Simulation summary

With r2SCAN, we obtain for WAlGe [Fdd2] a W 5d PDOS at EF (states/eV/W atom) of 1.09, an Al 3p PDOS at EF (states/eV/Al atom) of 0.10, a Ge 4s PDOS at EF (states/eV/Ge atom) of 0.015 and a Ge 4p PDOS at EF (states/eV/Ge atom) of 0.088.

Calculations on SrMgAgSi2 [I-4m2] with r2SCAN yield a bulk resistivity times mean free path along the axis where the product is largest of 23.7 ×10⁻¹⁶ Ω m².

With r2SCAN, we obtain for LaRhTiO6 [C2] an occupation n_3d per Ti atom of 2.0, a Ti 3d-band center vs. VBM (occupied states) of -3.48 eV, an occupation n_2p per O atom of 4.8 and an O 2p-band center vs. VBM (occupied states) of -2.90 eV.

With r2SCAN, we obtain for Y2RhAu [P4/mmm] a density of states at the Fermi level with spin-orbit coupling of 0.55 per eV per atom.

With r²SCAN+rVV10, we obtain for C28H16Cu2F8N2O10 [P-1] a volume of 9.9 Å³/atom.

Calculations on SiO2 [Cc] with r²SCAN with spin–orbit coupling yield a valence-band spin splitting of 1 meV and a conduction-band spin splitting Δc of 0.00 meV.

With r²SCAN+rVV10, we obtain for MnPa2S6 [Pnnm] a formation energy from the elements of -1.56 eV/atom.

Calculations on CaPd2Ga2 [I4/mmm] with r2SCAN yield a principal EFG component Vzz at the Ca site of -1.03 ×10²¹ V/m², an EFG asymmetry parameter η at the Ca site of 0.00, a magnitude of e²qQ/h at the Ca site of 1.01 MHz, a highest nuclear quadrupole resonance frequency of calcium of 0.217 MHz, a principal EFG component Vzz at the Ga site of -0.94 ×10²¹ V/m² and an EFG asymmetry parameter η at the Ga site of 0.00.

With r2SCAN, we obtain for CaInSn [P6_3/mmc] a Re(ε) at 633 nm of 13 and an imaginary part of the dielectric constant at a wavelength of 633 nm of 29.

Calculations on LaY2Pd2Al7 [R-3m] with r2SCAN yield an ε2 at 3 eV excluding the intraband (Drude) term of 14 and an ε2 at 5 eV excluding the intraband (Drude) term of 7.8.

Calculations on Ta3GeC2 [P63/mmc] with r2SCAN yield a volume-normalized absorption cross section of a small nanosphere in water (400–700 nm) of 16 μm²/μm³ and a volume-normalized absorption cross section of a small nanosphere in water (700–1350 nm) of 3.9 μm²/μm³.

With r²SCAN+U, we obtain for TlSrPuBr6 [P-31c] a volume of 39.9 Å³/atom.

Calculations on ScCo4Sn [F-43m] with r²SCAN with spin–orbit coupling yield a μ_orb of Sc (spins ∥ a) of -0.011 μ_B, a μ_orb of Co (spins ∥ a) of 0.088 μ_B and a μ_orb of Sn (spins ∥ a) of -0.003 μ_B.

Calculations on CaTa2Ru3 [P4/mmm] with r2SCAN yield an unscreened Drude plasma frequency ħω_p of 2.30 eV, a lowest plasmon excitation energy of 13.20 eV, a total solar absorptance of an opaque surface of 45 %, a luminous transmittance T_lum for a 10 nm thin film of 17 %, a hyperbolic bandwidth of 0.00 eV and a mean interband ε″ (800–2500 nm) of 36.

With r2SCAN, we obtain for K5NpO5 [C2] a first-neighbor distance r(Np–O) of 2.09 angstrom and a first-neighbor distance r(K–O) of 2.56 angstrom.

With r2SCAN, we obtain for Y2CoGe2 [C2/m] a ⟨q_Bader⟩(Y) of 1.57 e, a ⟨q_Bader⟩(Co) of -0.51 e and a ⟨q_Bader⟩(Ge) of -1.32 e.